Simulation summary

MACE-MPA-0 (machine-learned potential) gives neutral V_W in Ni2W3N (P4_132, cubic) (24-atom host supercell, chemical potentials taken from the elemental phases) a formation energy of 1.53 eV. PBEsol gives a neutral Sc vacancy in CaScCuSe3 (P21/m) (24-atom cell, from the pure elements) a formation energy of 6.16 eV.